First-principles data

## Ru atom inserted into amorphous TiO₂, q = +4 e, Fermi level in mid-gap, arithmetic mean over the global-minimum sites of the cells
r2SCAN meta-GGA results
remark: not checked against measurements; a learned potential made the glass
solution energy relative to bulk Ru: -0.64 eV
E_sol vs. isolated Ru atom: -6.91 eV

## β-Si₃N₄(0001) functionalized with NH₂ at 6.0/nm² and NH at 6.0/nm², band of the symmetric N-H stretch of weakly hydrogen-bonded NH2 bonded to Si (5 modes per cell) at the reacting site before the step N-H* + Hf(NEtMe)4 → N-Hf(NEtMe)3* + HNEtMe, cell covering 1.5 square nanometres
rev-vdW-DF2 results
average length of the stretching bonds: 1.021 angstrom

## an adatom of Li on free-standing monolayer 2H-WSe2
dielectric-dependent range-separated hybrid r²SCAN results
remark: a charge is only barely stable
stable defect charge q (E_F = midgap): 1 e
stable charge state, max.: 1 e
most negative stable charge state: -1 e

## amorphous In2O3, In atom (bonded to 6 O at 2.12 to 2.25 Å), defect-free, quenched sample 1
HSE06 on r²SCAN geometries results
remark: such values missed their lab check, which had only other elements; a learned potential made the glass; the sign means little, as η is near 1
¹¹⁵In quadrupolar coupling constant C_Q: -134 MHz

## SrAg₅ in P6/mmm, no. 191
RPBE + Boltzmann transport results
remark: the same calculation in r2SCAN missed its lab check
electron-phonon resistivity at 373 K along [100]: 14.8 uOhm cm
electron-phonon resistivity at 373 K along [001]: 6.21 uOhm cm
direction-averaged phonon-limited resistivity at 373 K: 10.1 uOhm cm

## NiAl in Pm-3m, under a constant hydrostatic pressure of 8 GPa, in tension along [100], other stresses relaxed, stress and strain counted from the hydrostatic state
r2SCAN meta-GGA results
transverse strain along [010] at 15% tensile strain: -5.6 %
transverse strain along [010] at 17.5% tensile strain: -6.4 %
transverse strain along [010] at 20% tensile strain: -7.3 %
transverse strain along [010] at 22.5% tensile strain: -8.0 %
transverse strain along [010] at 25% tensile strain: -8.7 %
transverse strain along [010] at 27.5% tensile strain: -9.3 %

## amorphous In-Ga-Zn oxide (In:Ga:Zn = 5:1:3), O atom (bonded to 1 In, 1 Ga and 1 Zn; 3.21 Å from the defect) at an O vacancy holding two H (charge +2; as one H on metal and a hydroxyl; the missing O was bonded to 3 In and 1 Ga; nearest metals Ga at 1.8 Å, In at 2.3 Å, In at 2.3 Å, In at 2.3 Å and In at 3.5 Å)
HSE06 on r²SCAN geometries results
remark: such values missed their lab check; a learned potential made the glass
¹⁷O quadrupole coupling C_Q (eQV_zz/h): 5.18 MHz

## gaseous IrS2⁺, singlet, rearranged, cation of: iridium disulfide
B2GP-PLYP-D3(BJ)//ωB97X-D3(BJ) results
remark: a ground state's spin is unsure
singlet–triplet electronic energy gap (E_T − E_S): -0.15 eV